At the r²SCAN level, Re substituting for Mo at the Σ3 (111)[1-10] symmetric tilt grain boundary in bcc Mo (GB coverage of one Re atom per 0.17 nm², uniaxial strain along the GB normal at 0 K with no lateral strain, 30-site bicrystal supercell, shortest dimension 4.5 Å, 14 Å between GBs, zero strain at the solute-free bicrystal length, positive in tension) (remark: not fully relaxed) shows a stress along the loading direction at 20.25% strain of 25.8 GPa and a stress along the loading direction at 21% strain of 24.2 GPa.